Computed values

When rock-salt ZnO (Fm-3m) is calculated with DFT-PBEsol, the net magnetization is 0.00 μB/atom. Measurements on ZnO (P63mc) find a saturation moment per atom of 0.0045 μB (298 K, defect-induced, 480 nm sputtered oxygen-tuned film; thicker films diamagnetic, SQUID magnetometry).
When Fe4BaO7 (No. 176) is calculated with DFT-r2SCAN, the net magnetization is 0.00 μB/atom.
When SnCs4Ge8 (No. 8) is calculated with DFT-r2SCAN, the net magnetization is 0.00 μB/atom.
When SnGaZnSb3 (No. 20) is calculated with r2SCAN+rVV10, the net magnetization is 0.00 μB/atom.
When BaO (P-43m) is calculated with DFT-r2SCAN, the net magnetization is 0.00 μB/atom.
When ScAuTe3 (No. 63) is calculated with r2SCAN+rVV10, the net magnetization is 0.00 μB/atom.
We ran DFT-r2SCAN on TaMoC2 (R-3m) and found that its net magnetization is 0.00 μB/atom.
We ran DFT-r2SCAN on Be4SiN4 (No. 215) and found that its net magnetization is 0.00 μB/atom.
We ran r2SCAN+rVV10 on C5N (No. 167) and found that its net magnetization is 0.00 μB/atom.
We ran DFT-r2SCAN on Sn5Mn8Ti3 (No. 221) and found that its net magnetization is 1.46 μB/atom.
When Ni4Pd4Cu (I4mm) is calculated with DFT-r2SCAN (remark: the magnetic order is undecided), the net magnetization is 0.47 μB/atom.
When CaNa2O2 (No. 122) is calculated with DFT-r2SCAN, the net magnetization is 0.00 μB/atom.